Q: What does r2SCAN+rVV10 give for SrMnGaP [P4/nmm]?
A: The quadrupole coupling size (Mn) is 13.0 MHz, the highest NQR line (Mn) is 3.90 MHz, the field gradient Vzz (Ga) is -1.85 ×10²¹ V/m², the field gradient's asymmetry (Ga) is 0.00, the quadrupole coupling size (Ga) is 7.65 MHz and the highest NQR line (Ga) is 3.83 MHz.

Q: What does r2SCAN+U+rVV10 give for CsKFeCl4 [P2_1]?
A: The quadrupole coupling size (K) is 1.73 MHz, the highest NQR line (K) is 0.939 MHz, the field gradient Vzz (Fe) is 18.5 ×10²¹ V/m² and the field gradient's asymmetry (Fe) is 0.20.

Task: estimate the r2SCAN result for TiMoAl6 [P4/mmm].
Answer: quadrupole coupling size (Mo) 7.65 MHz and highest NQR line (Mo) 2.29 MHz

Task: estimate the r2SCAN+rVV10 result for LiSO3F [C2/m].
Answer: quadrupole coupling size (S) 14.7 MHz, highest NQR line (S) 7.39 MHz, field gradient Vzz (F) 24.4 ×10²¹ V/m² and field gradient's asymmetry (F) 0.03

Task: estimate the r2SCAN result for TiPt9Al2 [P4/mmm].
Answer: quadrupole coupling size (Al) 0.263 MHz and highest NQR line (Al) 0.079 MHz

Task: estimate the r2SCAN result for Hf2MnCo2Al5 [P4/mbm].
Answer: quadrupole coupling size (Mn) 9.18 MHz, highest NQR line (Mn) 2.76 MHz, field gradient Vzz (Co) 1.31 ×10²¹ V/m², field gradient's asymmetry (Co) 0.17, quadrupole coupling size (Co) 13.3 MHz and highest NQR line (Co) 2.85 MHz

Q: What does r2SCAN+rVV10 give for BaSrPtGa [R3m]?
A: The quadrupole coupling size (Sr) is 3.13 MHz, the highest NQR line (Sr) is 0.522 MHz, the field gradient Vzz (Ga) is 10.8 ×10²¹ V/m², the field gradient's asymmetry (Ga) is 0.00, the quadrupole coupling size (Ga) is 44.6 MHz and the highest NQR line (Ga) is 22.3 MHz.

Task: estimate the r2SCAN+U result for Ba2ScMoO6 [P42/mnm].
Answer: quadrupole coupling size (Sc) 16.9 MHz, highest NQR line (Sc) 3.56 MHz, field gradient Vzz (Mo) 6.59 ×10²¹ V/m², field gradient's asymmetry (Mo) 0.03, quadrupole coupling size (Mo) 3.51 MHz and highest NQR line (Mo) 1.05 MHz